Computed values

r2SCAN+rVV10 predicts that Ga$_2$GeTe$_4$ in Pnma, #62 has a theoretical density of 5.81 g/cm³, an energy above the convex hull of competing phases of 116 meV per atom, an E$_{coh}$ of 3.05 eV/atom and a density of states at the Fermi energy of 0.11 per eV per atom.

r2SCAN+rVV10 predicts that PbAuScO$_5$ in P2$_1$2$_1$2$_1$, #19 (non-spin-polarized) has a theoretical density of 8.17 g/cm³ and an E$_{coh}$ of 4.85 eV/atom.

r2SCAN+rVV10 predicts that V3Tc4Mn in Im-3m has a theoretical density of 9.24 g/cm³, an energy above the convex hull of competing phases of 8 meV per atom, an E$_{coh}$ of 5.94 eV/atom and a density of states at the Fermi energy of 0.62 per eV per atom.

r2SCAN+rVV10 predicts that CsCe(BO3)F2 in P-1 has a theoretical density of 4.28 g/cm³, an energy above the convex hull of competing phases of 114 meV per atom and an E$_{coh}$ of 5.91 eV/atom.

r2SCAN predicts that TiMnP in P$\bar{6}$2m, #189 has a theoretical density of 5.76 g/cm³, an energy above the convex hull of competing phases of 31 meV per atom, an E$_{coh}$ of 4.79 eV/atom and a density of states at the Fermi energy of 0.44 per eV per atom.

r2SCAN predicts that Mg3(PO4)2 in Cmce has a theoretical density of 3.41 g/cm³ and an E$_{coh}$ of 5.46 eV/atom. Experimentally, Mg3(PO4)2 (farringtonite, P21/c) has a density of 2.74 g/cm³ (measured specific gravity).

r2SCAN+rVV10 predicts that GeSi2Te5 in P21/c has a theoretical density of 4.87 g/cm³, an energy above the convex hull of competing phases of 15 meV per atom and an E$_{coh}$ of 3.34 eV/atom.

r2SCAN predicts that Pt$_3$Ge$_7$Ru$_4$O$_{21}$ in Cmc2$_1$, #36 (non-spin-polarized) has a theoretical density of 8.56 g/cm³, an E$_{coh}$ of 4.92 eV/atom and a density of states at the Fermi energy of 0.114 per eV per atom.

r2SCAN+U gives CuCrTiO4 in C2221 a theoretical density of 5.15 g/cm³ and an energy above the convex hull of competing phases of 250 meV per atom.

r2SCAN predicts that CsAuHg in P2$_1$/c, #14 has a theoretical density of 8.35 g/cm³ and an E$_{coh}$ of 1.81 eV/atom.

r2SCAN gives TaPt$_2$B in P4/nmm, #129 a theoretical density of 17.56 g/cm³, an energy above the convex hull of competing phases of 320 meV per atom, an E$_{coh}$ of 6.78 eV/atom and a density of states at the Fermi energy of 0.40 per eV per atom.

r2SCAN+rVV10 gives ZnCO$_3$·5H$_2$O in P$\bar{1}$, #2 a theoretical density of 2.32 g/cm³, an energy above the convex hull of competing phases of 25 meV per atom and an E$_{coh}$ of 3.96 eV/atom.

r2SCAN gives Tl$_2$SnCl$_6$ (thallium hexachlorostannate) in Fm$\bar{3}$m, #225 a theoretical density of 4.88 g/cm³, an energy above the convex hull of competing phases of -63 meV per atom and an E$_{coh}$ of 2.94 eV/atom.

r2SCAN gives ScRuMoO$_6$ in P$\bar{4}$2$_1$m, #113 a theoretical density of 5.56 g/cm³, an energy above the convex hull of competing phases of 66 meV per atom, an E$_{coh}$ of 5.94 eV/atom and a density of states at the Fermi energy of 0.16 per eV per atom.

r2SCAN predicts that TiMoPt$_2$ in Pmmn, #59 has a theoretical density of 14.51 g/cm³, an energy above the convex hull of competing phases of 106 meV per atom, an E$_{coh}$ of 6.05 eV/atom and a density of states at the Fermi energy of 0.48 per eV per atom.

r2SCAN predicts that Na$_4$Cu$_2$NiF$_{10}$ in P2$_1$, #4 has a theoretical density of 3.86 g/cm³, an energy above the convex hull of competing phases of 19 meV per atom and an E$_{coh}$ of 3.95 eV/atom.

PBEsol predicts that MgCoPt$_2$ in P4/mmm, #123 has a theoretical density of 13.88 g/cm³, an energy above the convex hull of competing phases of 96 meV per atom and a density of states at the Fermi energy of 0.72 per eV per atom.

r2SCAN+U predicts that MnRhZrO$_5$ in P2$_1$/c, #14 has a theoretical density of 6.31 g/cm³ and an energy above the convex hull of competing phases of 44 meV per atom.

r2SCAN predicts that Ti$_3$CrCo$_4$Si$_4$ in Pm, #6 has a theoretical density of 5.96 g/cm³, an energy above the convex hull of competing phases of 6 meV per atom, an E$_{coh}$ of 5.25 eV/atom and a density of states at the Fermi energy of 0.42 per eV per atom.

PBEsol gives RuO2 in P42/mnm a theoretical density of 7.17 g/cm³, an energy above the convex hull of competing phases of -193 meV per atom and a density of states at the Fermi energy of 0.57 per eV per atom. In experiments on it, the density is 6.97 g/cm³ (tetragonal, relative density).

revTPSS predicts that W$_4$Tc in I4/m, #87 has a theoretical density of 18.00 g/cm³ and a density of states at the Fermi energy of 0.69 per eV per atom.

r2SCAN+U predicts that MoO(OH) in Pmn21 has a theoretical density of 5.66 g/cm³ and an energy above the convex hull of competing phases of -48 meV per atom.

r2SCAN gives Sc$_2$Ir$_5$SiB$_2$ in P4/mbm, #127 a theoretical density of 13.94 g/cm³, an energy above the convex hull of competing phases of -24 meV per atom, an E$_{coh}$ of 7.00 eV/atom and a density of states at the Fermi energy of 0.24 per eV per atom.

r2SCAN gives Nb$_{11}$Tc$_7$O$_{52}$ in P3, #143 a theoretical density of 3.47 g/cm³, an energy above the convex hull of competing phases of 29 meV per atom and an E$_{coh}$ of 5.92 eV/atom.